Simulation summary

crystal  space group  system  functional  result
Te  #221  -  DFT-PBE  D(E) averaged from about 0.2 eV below to about 0.2 eV above EF 0.581 states/eV per atom; average electron speed at the Fermi level 15.46 10⁵ m/s
BN2Sc  #12  -  DFT-PBE  a-axis lattice constant 11.18 Å; unit-cell edge length b 2.700 Å; c lattice constant 5.488 Å; theoretical density 3.730 g cm⁻³; avg. NN distance rNN 1.652 Å; ∠(a, c) of the conventional cell 115.7 degrees
Co3Pd  Imm2  -  DFT (LDA)  magnetic moment per atom 1.3 μB/atom
MgS  P63mc  (10-10) surface, 6.9 Å film  DFT (LDA)  avg. NN distance rNN 2.354 Å; film thickness measured between the outermost atomic centers 6.676 Å; shortest interatomic distance d_min 2.313 Å